Simulation summary

compound	system	method	remark	result
the bcc Mo(001) / fcc Rh(001) junction	listed from the bottom up, matched at 10:13 surface cells, strained by up to 1.4%, each crystal's close-packed rows turned from the last one's by 15°	RPBE	the same calculation in r2SCAN missed its lab check; an idealized interface	work of adhesion (between the lower Mo and the upper Rh) 4.04 J/m²
fcc Cu(111) / one sheet of 2H-MoS2 / fcc Cu(111) junction	listed from the bottom up, matched at 19:12:19 surface cells, strained by up to 0.1%, each crystal's close-packed rows turned from the last one's by 7° then 7°, the two leads twinned, taking the sheet's zigzag rows	rev-vdW-DF2	the same calculation in r2SCAN missed its lab check; an idealized interface	work of adhesion (between the 2H-MoS2 and the upper Cu) 0.84 J/m²
Al-terminated θ-CuAl2(110) / 4 atomic planes of hcp Ru(0001) / Al-terminated θ-CuAl2(110) junction	stacking listed from the bottom, 1:3:1 coincidence supercell, up to 3.1% strain, close-packed rows aligned	r²SCAN	this method missed its lab check; an idealized interface	work of adhesion (between the Ru and the upper CuAl2) 3.60 J/m²
the C40 NbSi2(0001) / 7 atomic planes of Ta-terminated rock-salt TaN(111) / C40 NbSi2(0001) junction	listed from the bottom up, matched at 3:7:3 surface cells, strained by up to 0.6%, each crystal's close-packed rows turned from the last one's by 17° then 17°	RPBE	the same calculation in r2SCAN missed its lab check; an idealized interface	work of adhesion (between the TaN and the upper NbSi2) 4.05 J/m²